Simulation summary

bare cubic TaN(100), distorted, surface Ta atom (bonded to 4 N, and to N of the adsorbate; 0.5 Å below the adsorbate-free surface's top heavy atom) beside intact adsorbed HfCp(NMe2)3, coverage 0.65 per nm² | r2SCAN ΔSCF on r2SCAN+rVV10 geometries (remark: its lab check passed, but had no case like this; the thin slab distorts; the surface is metastable, as it has a lower form; the slab is probably too thin, so it may be 0.4 eV off; a bond of the surface opens) | core-level Ta 4f7/2 binding-energy shift (relative to the substrate's own line): -0.63 eV | initial-state part of the Ta 4f7/2 shift (relative to the substrate's own line): -0.79 eV | final-state (screening) part of the Ta 4f7/2 shift (relative to the substrate's own line): 0.16 eV
Ru(0001) with one hcp-bound O atom per four top-layer Ru atoms (2×2 periodicity), Ta atom (bonded to 5 N) of intact adsorbed Ta(NMe2)5, coverage 0.99 per nm² | RPBE ΔSCF on r2SCAN+rVV10 geometries (remark: not checked against measurements; less sure for a transition metal in a compound) | core-level Ta 4f7/2 binding-energy shift (relative to Ta bonded to 5 N in gaseous Ta(NMe2)5, after adding the adsorbate-free surface's work function): 0.26 eV